Calculations on the first transition state in the aqueous cleavage of the Si-O bond of Si(CH3)2(OH)-OSiH3 (a cluster model of a low-k organosilicate) by acid hydrolysis with H3O⁺ (3 further explicit waters, etchant at 1 mol/L, associative path; at this point: Si-O forms and H transfer) with B3LYP-D4/C-PCM yield a Si-O bond distance (bond to the leaving group) of 1.840 angstrom, a magnitude of the unstable-mode frequency of 139 1/cm, an interatomic distance r(Si-O) for the developing bond of 2.265 angstrom and an angle θ between the incipient bond and the bond to the leaving group (LG) of 169 deg.